a substrate-free HfO2 film 3 cation layers thick, cut parallel to the (110) plane of the cubic Fm-3m crystal (bare, held to its symmetry) was studied in r²SCAN+rVV10 (remark: not checked against measurements; keeps its phase only while its symmetry is held), where its surface stress component parallel to the 5.04 Å lattice vector (positive = tensile) equals -1.41 N/m, its τ⊥ (surface stress normal to the 5.04 Å cell edge, tension positive) equals 7.18 N/m and its shear surface stress abs(f12) (axis 1 along the 5.04 Å lattice vector) equals 0.01 N/m.